First-principles data

* η2-CuAl, (001)-plane biaxial strain: +2%: r²SCAN lattice constant a 12.20 Å, lattice constant b 4.148 Å, lattice constant c 6.850 Å, density 5.351 g/cm³, mean distance to the nearest neighbour 2.458 Å, shortest distance from Al to its first shell of neighbours 2.400 Å; vs measured: unstrained CuAl (η, C2/m): density = 5.31 g/cm³
* Sn5Si3 [P1], -2.4% biaxial strain in the (001) plane: GGA-PBEsol lattice constant a 6.050 Å, lattice constant b 6.335 Å, lattice constant c 6.546 Å, density 5.657 g/cm³, mean distance to the nearest neighbour 2.539 Å, shortest distance from Sn to its first shell of neighbours 2.577 Å
* Sb4Al2P3As3 [P3m1], at 2 GPa: PBE+D3(BJ) lattice constant a 3.814 Å, lattice constant c 24.46 Å, density 4.626 g/cm³, mean distance to the nearest neighbour 2.514 Å, shortest distance from Sb to its first shell of neighbours 2.604 Å, longest distance from Sb to its first shell of neighbours 2.687 Å
* Al2Ga2N3As [Pm]: GGA-PBEsol lattice constant a 5.454 Å, lattice constant b 3.329 Å, lattice constant c 5.886 Å, density 4.822 g/cm³, mean distance to the nearest neighbour 1.983 Å, β of the conventional cell 90.03 °